First-principles data

Cd2ZnS2Se [Imm2]
functional: PET-OMAD-S (machine-learned potential)
volume: 23.9 Å³ per atom

β-AlLi, -2% isotropic strain within the (111) plane
functional: PBE
volume: 15.6 Å³ per atom

Sn₃TiS₈ [Cmmm, No. 65], under 1.5 GPa
functional: r2SCAN
volume: 21.5 Å³ per atom

Ge₂SiC [P3m1, No. 156], under 8 GPa
functional: PET-OMat-S (machine-learned potential)
volume: 16.7 Å³ per atom